Calculated properties

zincblende aluminum antimonide was studied in DFT-HSE06, where its calculated band gap equals 1.75 eV. In experiments on AlSb (F-43m), the band gap is 1.65 eV (zincblende).